The reaction Zn-O-H* + Ti(OMe)4 → Zn-O-Ti(OMe)3* + MeOH (next cycle's ligand exchange; following O-H* + ZnMe2 → O-ZnMe* + CH4 and then O-ZnMe* + H2O → O-Zn(OH)* + CH4; the grafted Zn is bonded to one O and one OH of the surface) on OH-terminated α-cristobalite SiO2(101) with 4.9 OH nm⁻² as single silanols (1.63 nm² cell) was studied in RPBE//r2SCAN+rVV10 (remark: not checked against measurements), where its energy of adsorption of the unreacted species (exothermic taken as negative) equals -0.32 eV, its energy of reaction ΔE_r (reactants and products both separated) equals -0.06 eV, its energy of the adsorbed products relative to the separated reactants, prior to desorption equals -0.10 eV and its gaseous product desorption energy equals 0.04 eV.